Task: estimate the r²SCAN result for dilute O replacing B (OB) in FeB4 in Pnnm.
Answer: heat of solution at saturation 4.38 eV and change of volume 3.7 Å³ per solute atom

Task: estimate the r²SCAN result for a (100)-oriented surface of FeAsS in P21/c (terminated by S over Fe).
Answer: outer atoms move out from slab middle (S) -0.12 Å

Task: estimate the HSE result for the (100) surface of C14H20CuN4O12Zn in P-1 (ending in O over H and HO, from the bulk band edges).
Answer: electron affinity 3.67 eV

Task: estimate the r2SCAN+U result for a (01-12)-oriented surface of CoPtO2 delafossite (terminated by O over CoPt).
Answer: outer atoms move out from slab middle (O) -0.04 Å

Q: What does r²SCAN give for a (0001)-oriented surface of ScMn6Ge6 in P6/mmm (terminated by a half layer of Ge over Ge)?
A: The surface energy is 1.66 J/m2.

Task: estimate the r2SCAN+rVV10 result for a substitutionally disordered alloy of Ge0.938Zn0.062Se in Pnma.
Answer: mixing energy 15.6 meV/atom, interaction parameter 0.532 eV per shared site, density 5.26 g/cm³ and volume above Vegard's law 0.4 %

Task: estimate the r2SCAN+rVV10 with HSE06 band edges result for interstitial H in α-Bi2O2(SeO3) in Aem2.
Answer: transition level above valence band (+1/-1) 2.88 eV and transition level below conduction band (+1/-1) 1.18 eV

Q: What does r²SCAN give for UCoAs2 in P4/nmm?
A: The states at Fermi level with spin-orbit coupling is 0.59 per eV per atom.